r²SCAN+rVV10 run on polar o-Hf0.5Zr0.5O2 co-doped on the cation sublattice with Ge (6.25%) and Ce (6.25%), no applied stress, one SQS realization with cell contents Hf14Zr14Ge2Ce2O64 finished: effective coordination number of Ge = 5.6, mean bond length of Ge = 1.930 Å, effective coordination number of Hf = 6.6, mean bond length of Hf = 2.124 Å, effective coordination number of Zr = 6.5, mean bond length of Zr = 2.137 Å
HSE06 on r²SCAN geometries run on amorphous Ga-Zn oxide (Ga:Zn = 5:1), Ga atom (bonded to 4 O; 3.75 Å from the defect) at an O vacancy holding two H (charge 0; as two H on metals; the missing O was bonded to 3 Ga; nearest metals Ga at 1.8 Å, Ga at 2.1 Å, Ga at 2.2 Å, Ga at 3.1 Å and Zn at 3.4 Å) (remark: such values missed their lab check; a learned potential made the glass) finished: quadrupole coupling C_Q of ⁷¹Ga = -17.0 MHz
RPBE at r²SCAN's lattice run on sapphire (Al2O3), oxygen–silicon complex (O_i–Si_Al), charge +1, C1 symmetry, local vibrational mode: the highest of 2, an asymmetric O-O-Si stretch (remark: its lab check passed, but had no case like this) finished: harmonic wavenumber = 1100 cm-1
LAK on r²SCAN geometries run on amorphous In-Ga-Zn oxide (In:Ga:Zn = 5:1:6), O vacancy with one H 2.7 Å away (charge 0; as H on metal; the missing O was bonded to 1 In and 3 Zn; the metals nearest to the vacant site are Zn at 1.9 Å, Zn at 2.0 Å, In at 2.2 Å, Zn at 2.2 Å and Zn at 3.1 Å) (remark: not checked against measurements; a learned potential made the glass; it may ionize in a larger cell; this form is never the stable one in HSE06) finished: standard deviation of the whole ESR pattern from In, Ga and H hyperfine splittings = 36.4 mT, standard deviation of the whole ESR pattern from In, Ga and H hyperfine splittings (without the nucleus that adds most) = 26.6 mT, participation ratio of the spin (as a share of a cell of about 160 atoms) = 0.096
PBE0-D3(BJ)//ωB97X-D3(BJ) run on gas-phase protolysis Hf(N(CH3)2)4 + HCOOH → Hf(N(CH3)2)3(HCOO) + HN(CH3)2 (remark: the same calculation in ωB97M-V missed its lab check on transition metals' reaction enthalpies) finished: reaction enthalpy at 298 K = -100.1 kJ/mol
LAK on r²SCAN geometries run on amorphous-phase In2O3, O atom (bonded to 4 In; 3.00 Å from the defect) at interstitial H (charge +1; as a hydroxyl; nearest metals In at 2.4 Å, In at 2.7 Å, In at 2.8 Å, In at 2.9 Å and In at 3.7 Å) (remark: such values missed their lab check; a learned potential made the glass) finished: quadrupole coupling C_Q of ¹⁷O = 2.19 MHz
HSE06 + transition-state theory with r²SCAN prefactors run on V_O defect in amorphous In-Zn oxide, In/Zn = 1/3, simulation cell of 153 atoms, sample ID 2 (remark: a learned potential made the glass; not checked against measurements) finished: log10 of the diffusivity's Arrhenius prefactor in cm²/s (charge +2, 100 to 400 °C) = -0.6
r²SCAN ΔSCF run on amorphous In-Ga-Zn oxide (In:Ga:Zn = 2:1:1), Zn atom (neighbours O at 1.90, 1.97 and 2.02 Å; H at 1.64 Å; nearest metal Zn at 2.72 Å; 1.64 Å from the defect) at an O vacancy with one H 2.3 Å away (charge -1; as H on metal; the missing O was bonded to 1 In, 1 Ga and 1 Zn; the metals nearest to the vacant site are Ga at 1.6 Å, In at 1.8 Å, Zn at 2.6 Å, Zn at 2.9 Å and Ga at 3.4 Å) (remark: not checked against measurements; a learned potential made the glass; metals trap two of the electrons, and in HSE06 such forms are almost never as stable as charge +1; without the cell's charged background, about 0.2 eV higher per unit of positive charge) finished: core-level Zn 2p binding-energy shift (relative to its element's mean in the defect-free film) = -0.48 eV
transition-state theory with Eckart tunneling on ωB97M-V//ωB97X-D3(BJ) run on gas-phase ligand-exchange reaction MoH(O)2Cl + SiH4 → MoH2(O)2 + SiH3Cl (remark: not checked against measurements) finished: log10 of the reaction probability per collision (100 °C, high-pressure limit) = -16.2, log10 of the reaction probability per collision (200 °C, high-pressure limit) = -13.6, log10 of the reaction probability per collision (300 °C, high-pressure limit) = -12.0, log10 of the reaction probability per collision (400 °C, high-pressure limit) = -10.8
rev-vdW-DF2 run on the reaction CH3CH2I* → CH2CH2I* + H* on Rh(111) precovered with 9.9 F per nm², 1.01 nm² cell (remark: this method missed its lab check on clean surfaces' barriers; the barrier may be too high, as the path starts above the reactants' lowest state) finished: activation barrier from the adsorbed reactant = 1.00 eV, reverse activation barrier from the separately adsorbed products = 0.48 eV, energy of the transition state less that on the clean surface, both relative to the gas = 0.46 eV
DD-r²SCAN run on GaInO4Zn [P2/m, No. 10], silicon–nitrogen complex (Si_Ga–N_O), cation-ordered structure, O site coordinated by 2 Ga + 2 Zn (mean distance 2.03 Å), total magnetic moment 1 μB for q = +3 and 0 μB for q = +2 (remark: the pair isn't bound at some charges; such values missed their lab check) finished: relaxation energy (charge +3, from the geometry of charge +2) = 1.65 eV, Huang Rhys factor (charge +3, from the geometry of charge +2) = 51, effective phonon energy (charge +3, along the +3/+2 configuration coordinate) = 29 meV, relaxation energy (charge +2, from the geometry of charge +3) = 1.82 eV, Huang Rhys factor (charge +2, from the geometry of charge +3) = 49, effective phonon energy (charge +2, along the +3/+2 configuration coordinate) = 34 meV
rev-vdW-DF2//r²SCAN+rVV10 run on Ge(001)-(2×1) with no spectator adsorbates around the reaction site, reaction AsH2* → AsH* + H* (decomposition of an adsorbed fragment; the group's H moves to a surface Ge atom that is bonded to its site, and its As atom bonds to a surface Ge atom that is bonded to its site) at neighbouring atoms of two dimers in one row (Ge-AsH2 and Ge-H), surface supercell of 2.56 nm² (remark: not checked against measurements) finished: reaction energy = -0.16 eV, reaction energy (to the product, at the best site found) = -0.41 eV
PBE0-D3(BJ)//ωB97X-D3(BJ) run on gaseous MnCp(CO)(PH3), name: carbonyl(cyclopentadienyl)(phosphine)manganese (remark: the singlet is spin-contaminated, so the true gap may differ much; a ground state's spin is unsure) finished: electronic energy of the singlet relative to the triplet = 0.40 eV
HSE06 ΔSCF on r²SCAN geometries run on a-In–Ga–Zn–O with cation ratio In:Ga:Zn = 5:1:3, O atom (neighbours Ga at 1.81 Å (which has 4 O), In at 2.10 Å (5 O), In at 2.16 Å (6 O)), defect-free, melt-quenched sample 5 (remark: not checked against measurements; a learned potential made the glass) finished: core-level O 1s binding-energy shift (relative to its element's mean in the defect-free film) = 0.19 eV
HSE06 (partly with r²SCAN force constants) + T-matrix run on zinc-blende SeZn [F-43m, No. 216], substitutional aluminum on the zinc site (Al_Zn), defect charge of +1 (remark: not checked against measurements; the defect's scattering is probably a little low; a charged defect's resonance can depend on the cell's size) finished: lowest resonant phonon-scattering frequency (sharp or broad, from the scattering phase shifts) = 3.0 THz
PBEsol ΔSCF on HSE06 geometries run on monoclinic HfO2(001) on amorphous SiO2, Hf atom (bonded to 6 O at 2.05 to 2.25 Å; 2.2 Å from the defect's centre; 4.1 Å into the monoclinic HfO2 from the interface) at an O vacancy (charge +1; spin moment 1 μB; 5.9 Å into the monoclinic HfO2 from the interface) in a stack (remark: atoms' shifts narrowly missed their lab check; one small model of the interface; the mean of any spin-split line; includes a move of the unpaired electrons, which photoemission may not show; the frozen core made Hf's shifts 21% too large in test molecules) finished: core-level Hf 4f binding-energy shift (relative to the same atom without the defect) = -0.16 eV
harmonic transition-state theory on optB88-vdW//rev-vdW-DF2 run on decomposition of *HCOOH to *HCO and *OH on C2H5-modified Ru(10-15) (C2H5 coverage 5.9 nm⁻²), A = 1.35 nm² (remark: the same calculation in rev-vdW-DF2 missed its lab check on clean surfaces' barriers; the layer has a lower arrangement that the search missed; the barrier may be too high, as the path starts above the reactants' lowest state; the layer rearranges into a higher form than its reference, and a lower one may exist; the search may have missed a lower arrangement of the layer; any barrier to entering the layer is left out) finished: log10 of the reaction probability per collision from the gas (300 °C, if the layer doesn't block it) = -5.7
DD-PBE0 on HSE06 geometries run on monoclinic O2Zr [P2_1/c, No. 14], carbon–carbon complex (C_O–C_O), charge +1, spin 1/2, on the O site with 3 Zr at a mean 2.09 Å and the O site with 3 Zr at a mean 2.09 Å, about C1 symmetry, nucleus: Zr with 6 O at 2.04 to 2.29 Å and 1 C at 2.36 Å, 3.27 Å from the atom with the most spin (remark: hardly checked against measurements for such a metal; much of the isotropic part may be the PAW potential's error; the isotropic part is numerically unsure by about 3 MHz; the orbital term is left out, and may be large; the isotropic part lacks core polarization) finished: isotropic ⁹¹Zr hyperfine coupling a = -22.9 MHz
r²SCAN run on rearranged form of bare monoclinic HfO2(001), then modified (added HCl: 0.9 per nm²), recoil ejection of HfCl from the surface, kick along the outward normal to the entire HfCl group with the ligands it shares with neighbours, 5 Hf–O and 1 Cl–Hf surface bonds, Hf 1.97 Å beneath the top atom, cell area 1.06 nm², 0 K finished: mean length of its Hf-O bonds to the surface (before the kick) = 2.09 Å, length of its Cl-Hf bond to the surface (before the kick) = 2.74 Å, Hf-Cl bond length within the group (before the kick) = 2.56 Å, total Bader charge of the group (before the kick) = 1.86 e, Bader charge of the kicked Hf (before the kick) = 2.57 e, mean Bader charge of the Hf bonded to it (before the kick) = 2.61 e
r²SCAN with HSE06 band edges run on ordered Mg0.125Zn0.875Se [F-43m, No. 216], substitutional iridium on the zinc site (Ir_Zn), chemically ordered alloy, 4b site, 4 Se neighbors, mean bond length 2.47 Å (remark: spin-orbit coupling matters here, and is left out; less sure for a partly filled d or f shell; the host's gap may be too narrow) finished: transition level above valence band (+2/+1) = 0.39 eV, transition level below conduction band (+2/+1) = 2.11 eV, transition level above valence band (+1/0) = 0.84 eV, transition level below conduction band (+1/0) = 1.66 eV, transition level above valence band (0/-1) = 2.26 eV, transition level below conduction band (0/-1) = 0.23 eV
PBEsol on HSE06 geometries run on sinoite (N2OSi2), substitutional cobalt on the silicon site (Co_Si), charge 0, spin 5/2, about C1 symmetry, nucleus: N with 2 Si at 1.71 to 1.72 Å and 1 Co at 1.84 Å, 1.84 Å from the atom with the most spin finished: isotropic ¹⁴N hyperfine coupling a = 8.11 MHz, axial ¹⁴N hyperfine coupling b (A∥ = a + 2b) = -1.97 MHz, net spin on the atom (in its Voronoi cell) = 0.431 electrons
optB88-vdW//rev-vdW-DF2 run on SiHI2 on Si-terminated NbSi2(10-12) with a preadsorbed CH3O density of 7.8 × 10¹⁴ cm⁻², A = 1.53 nm² (remark: the same calculation in rev-vdW-DF2 missed its lab check on clean surfaces; the surface itself rearranges; includes a transfer of charge that depends on the cell, and is probably overstated; an adsorbed state may be short-lived; it binds differently on the clean surface) finished: change in adsorption energy from the clean surface (positive if weaker) = 1.19 eV
r²SCAN+rVV10//rev-vdW-DF2 run on the reaction Al(C2H5)3Br* + ZrBr3* → Al(C2H5)2Br* + Zr(C2H5)Br3* on Al-terminated D023-ZrAl3(110) (remark: this method puts whole depositions too far uphill) finished: reaction energy (each species adsorbed separately) = -1.23 eV
DD-RSH-CAM run on CN4Si2 [Aea2, No. 41], tantalum interstitial (Ta_i) finished: distance from the Ta atom to its nearest neighbour, N (charge +4) = 2.09 Å, distance from the Ta atom to its nearest neighbour, N (charge +3) = 1.95 Å, distance from the Ta atom to its nearest neighbour, N (charge +2) = 2.02 Å, distance from the Ta atom to its nearest neighbour, N (charge +1) = 2.03 Å, distance from the Ta atom to its nearest neighbour, N (charge 0) = 2.06 Å, distance from the Ta atom to its nearest neighbour, C (charge -1) = 2.08 Å